Calculated properties

With HSE06 on r2SCAN geometries, we obtain for an In atom (bonded to 6 O at 2.06 to 2.30 Å) in amorphous In-Ga-O with In:Ga = 2:1 (defect-free, quenched sample 3) (remark: such values missed their lab check, which had only other elements; a learned potential made the glass) a ¹¹⁵In quadrupolar coupling constant C_Q of -99 MHz.
Calculations on interstitial O in amorphous In-Ga-Zn oxide (In:Ga:Zn = 2:3:1) (at a site where it rests at charge 0 as a peroxide ion, with O bonded to Ga at 1.97 Å, In at 2.33 Å, In at 2.57 Å, and O bonded to In at 2.28 Å, In at 2.43 Å, Fermi level at the conduction band minimum, against ½O2) with DD-PBE0 (remark: a learned potential made the glass; not checked against measurements, and a related check on crystals missed; a single hole may be bound too weakly; one site in one model) yield an energy of formation for charge state -1 of -0.43 eV.
Calculations on the reaction HF(g) → F(surface) + 1/2 H2(g) on Ir(111)-O(2×2) at θ_O = 1/4 ML in fcc sites, after 15.7 nm⁻² of F adsorb (1.02 nm² cell) with rev-vdW-DF2//r2SCAN+rVV10 (remark: r2SCAN+rVV10 missed its lab check; a rebuilt layer, which a real surface needn't reach) yield a mean differential reaction energy over the range from zero to this coverage of 0.69 eV.
Calculations on a surface Pt atom (bonded to 9 Pt, and to Cl of the adsorbate; level with the adsorbate-free surface's top heavy atom; one of 3 alike) beside adsorbed atomic Cl on bare Pt(111) surface (coverage 0.94 per nm²) with r2SCAN+rVV10 yield a shortest Pt–Pt bond length of 2.68 angstrom, a length of the longest platinum–platinum bond of 2.99 angstrom and a Pt–Cl(ads) bond length of 2.46 angstrom.
Calculations on gaseous SeF (name: selenium monofluoride) with binary-encounter-Bethe (BEB) theory on Hartree-Fock orbitals with an ωB97M-V threshold (remark: this method missed its lab check) yield a maximum total electron-impact ionization cross section of 4.61 Å².
Calculations on Er on Sn's site in ordered inverse spinel Zn2SnO4 in P4122 with DD-RSH-CAM (remark: a charge may not be stable; the host's gap may be too wide; this method missed its lab check; 4f levels left out) yield an acceptor ionization energy (0/1−) of 1.88 eV and a charge-state transition level (0/1−) under the CBM of 2.90 eV.
Calculations on interstitial He diffusion in tantalum in Im-3m, #229 with RPBE + harmonic transition-state theory on rescaled r2SCAN geometries and vibrations (remark: not checked against measurements; rough, as the barrier is comparable to kT) yield a log10 of the diffusion coefficient in m²/s at 100 °C of -8.3, a log10 of the diffusion coefficient in m²/s at 400 °C of -7.8, a log10 of the diffusion coefficient in m²/s at 800 °C of -7.5, an Arrhenius activation energy Ea of diffusion at 400 °C of 0.09 eV and a log10 of the diffusion pre-exponential factor D0 (m²/s) at 400 °C of -7.1.
Calculations on a W_Hf-Sr_Hf pair in ordered Hf0.5Zr0.5O2 in Pc, #7 (polar orthorhombic phase, Hf and Zr in alternate (001) planes, charge -2, spin 1, about C1 symmetry, nucleus: W with 7 O at 2.00 to 2.20 Å, part of the defect and with the most spin) with r2SCAN on HSE06 geometries yield a net spin within the atom's Voronoi cell of 1.457 electrons.
With ωB97M-V//r2SCAN+rVV10, we obtain for the etch step (*O)SiF3 + HF(g) + H2O(g) → *OH + H2O(g) + SiF4(g) (HF breaking the last Si-O back bond, with H2O as the proton's relay; once the site has reacted with 2 HF) on hydroxylated (101) surface of α-cristobalite SiO2 with 4.9 single silanol groups nm⁻² (1.63 nm² cell) (remark: r2SCAN+rVV10 missed its lab check on barriers) an activation barrier from an intermediate of 0.88 eV, a transition-state energy relative to the separated reactants of -0.30 eV, an activation energy of the reverse reaction, measured from the adsorbed products of 0.71 eV and a maximum energy climb along the path through desorption, from any state to a later one of 1.12 eV.
With optB86b-vdW, we obtain for an antiparallel bilayer of MgBr2 on GaSe midway between AbbA BaC and AbbA CbA stacking (sites lettered from the bottom, anions in capitals, strained to a common lattice) (remark: not checked against measurements) an electrostatic potential difference (vacuum above minus vacuum below) of 107.1 mV.
With r2SCAN with HSE06 band edges, we obtain for the Au_Bi defect in Aurivillius-phase strontium bismuth tantalate in Cmc21, #36 (remark: spin-orbit coupling matters here, and is left out; less sure for a partly filled d or f shell; the carriers may be the host's own; a charge may not be stable; the host's gap is unsure) a charge-state transition level (3+/0) referenced to the VBM of 0.88 eV and a charge-state transition level (3+/0) under the CBM of 2.88 eV.
With r²SCAN, we obtain for crystalline Si3Ge (P-4m2) with 7.5×10²⁰ cm⁻³ of Be impurities at 6.25% Ge-site occupancy (ordered alloy, periodic array of neutral dopants, at the undoped r2SCAN lattice) (remark: not checked against measurements) a spin-orbit-induced change in the band-filling energy Ev − EF of the undoped host at equivalent rigid-band hole doping of 0.037 eV.
Calculations on Ag at the Σ5 (210)[001] symmetric tilt grain boundary in bcc W (substituting on the most compressed W site, one solute atom per 0.90 nm²) with r²SCAN (remark: this method missed its lab check) yield a ΔE_seg (bulk W substitutional reference, negative = exothermic segregation) of -0.77 eV.
Calculations on a C atom (in CH3; bonded to 3 H, and to 3 Cu of the surface) of the adsorbed product of the step Pt(MeCp)Me3 → Pt(MeCp)Me2* + Me* on bare Cu(111) surface (coverage 1.14 per nm²) with r2SCAN+rVV10 (remark: the product may have lower forms) yield a carbon–hydrogen bond length of 1.10 angstrom, a min. C-Cu bond length (to surface) of 2.21 angstrom, a longest C–Cu(surf) bond length of 2.25 angstrom and a height h above the top non-H atom of the adsorbate-free slab of 1.8 angstrom.
With PBE0-D3(BJ)//ωB97X-D3(BJ), we obtain for the gas-phase oxidative addition Rh(C2H4)2(acac) + SiH2Cl2 → Rh(SiH2Cl)(C2H4)2(acac)Cl (acac: acetylacetonate) (remark: the same calculation in ωB97M-V missed its lab check on activation energies; part of the path wasn't followed, so the barrier may be higher) an activation enthalpy ΔH‡ at 298 K for the singlet pathway from isolated reactants of 62.1 kJ/mol.
Calculations on the etch step (*N)3Si(NH2) + HF(g) → (*N)2SiF(NH2) + *NH (HF breaking the Si-N back bond) on β-Si3N4(10-10) slab capped with 4.5 NH2/nm² and 4.5 NH/nm² (1.32 nm² cell) with r2SCAN+rVV10 yield a Δμz per cell (surface with adsorbed products − initial surface, z pointing out of the surface) of -0.12 e Å.
Calculations on the Re_Ti defect in rutile titanium dioxide in P42/mnm, #136 with DD-RSH-CAM yield a zero-phonon energy for hole capture at a centre of charge +2 of 2.15 eV, a Franck–Condon shift for hole capture at charge +2 of 1.11 eV, a ⟨ħω⟩ (h⁺ capture, initial q = +2) of 76 meV, a lower bound on the Huang–Rhys factor S for hole capture in charge state +2 of 14.5, a ΔEb (classical, nonradiative hole capture, q = +2) of 0.24 eV and a luminescence band maximum for radiative capture of a hole by the defect with charge +2 of 1.04 eV.
With HSE, we obtain for a N_O-Li_Mg pair in periclase (magnesium oxide) (in its lowest form at each charge) (remark: the supercell may bias an open shell's anisotropy; not checked against measurements) a lowest diagonal component of the elastic dipole tensor in its principal axes, for charge state -1 and a Fermi level at the valence band edge (positive if it swells the crystal) of 3.2 eV, a second-largest principal value of the elastic dipole tensor Pij at q = -1 with the Fermi level at the valence band edge (positive sign for expansion) of 3.6 eV and a highest principal component of the elastic dipole tensor, P_max (charge state -1, Fermi level at the valence band maximum, positive for expansion of the host) of 3.6 eV.
With RPBE on rescaled rev-vdW-DF2 geometries, we obtain for Co-doped Ru(10-11) (one substitutional Co in the topmost layer) (remark: the same calculation in rev-vdW-DF2 missed its lab check on pure metals; reference state: a lower magnetic state may have been missed) an energy change on moving the impurity to this site from an equivalent site 4.4 Å below the surface of -0.34 eV.
Calculations on Ga on As's site next to S on As's site in zinc-blende GaAs in F-43m (charge +1, spin 1, about Cs symmetry, nucleus: As with 4 Ga at 2.45 to 2.47 Å, 4.01 Å from the atom with the most spin, mean of 2 alike) with HSE (remark: the ground state is unsure; the isotropic part lacks core polarization; in a test radical the isotropic part was over 25% off the all-electron value) yield a ⁷⁵As isotropic hfcc of 15.2 MHz and a ⁷⁵As anisotropic HFCC (A∥ − A_iso)/2 of 11.8 MHz.
Calculations on a surface In atom (bonded to 3 P, and to C of the adsorbate; level with the adsorbate-free surface's top heavy atom) beside the adsorbed product of the step InMe3 → InMe2* + Me* on bare InP(110) surface (coverage 0.68 per nm²) with r2SCAN ΔSCF on r2SCAN+rVV10 geometries (remark: its lab check passed, but had no case like this; the product may have lower forms) yield an In 3d5/2 BE shift from the substrate signal of -0.39 eV, an In 3d5/2 core-level shift excluding final-state screening, relative to the same line of the substrate of -0.65 eV and a final-state relaxation term in BE(In 3d5/2) − BE(substrate In 3d5/2) of 0.26 eV.
Calculations on a Zr_Al-Ga_Al pair in w-aluminum nitride (charge 0, spin 1/2, about Cs symmetry, nucleus: Ga with 4 N at 1.92 to 1.96 Å, part of the defect, 3.32 Å from the atom with the most spin) with HSE yield an e²qQ/h for ⁶⁹Ga of -8.66 MHz, an electric field gradient asymmetry parameter of 0.67, a net spin within the atom's Voronoi cell of 0.015 electrons, a s-orbital spin population in the atom's PAW sphere of 0.005 electrons, a l = 1 component of the spin population in the atom's PAW sphere of 0.006 electrons and a d-projected spin magnetization within the atom's PAW sphere of 0.002 electrons.
Calculations on an H atom (neighbours Zn at 1.52 Å (which has 3 O), Zn at 2.11 Å (4 O); nearest O at 2.14 and 2.54 Å) at an O vacancy with one H 2.8 Å away (charge 0; as H on metal; the missing O was bonded to 1 Ga and 3 Zn; the metals nearest to the vacant site are Zn at 1.9 Å, In at 2.2 Å, Zn at 2.6 Å, Zn at 2.7 Å and Zn at 3.1 Å) in amorphous InGaZnO4 cooled from the melt at 3 K/ps with LAK on r2SCAN geometries (remark: not checked against measurements; a learned potential made the glass; it may ionize in a larger cell; this form is never the stable one in HSE06) yield a ¹H isotropic hyperfine coupling constant of 39.1 MHz, a principal hyperfine parameter Aii of ¹H (smallest in magnitude) of 37.7 MHz, a principal value of A(¹H) with the second-largest magnitude of 38.3 MHz and an A_max(¹H) (hyperfine principal value of largest magnitude) of 41.2 MHz.
Calculations on the Al(iPr-amd)Cl2 fragment adsorbed on Al-terminated Ni2Al3(10-11) (iPr-amd: N,N'-diisopropylacetamidinate) with optB88-vdW//rev-vdW-DF2 (remark: the same calculation in rev-vdW-DF2 missed its lab check; some starts fell apart, so it may be short-lived) yield an adsorption energy (negative values indicate binding) of -1.90 eV and a formation energy with Al(s), CH4(g), NH3(g), HCl(g) and H2(g) as reference species of 0.74 eV.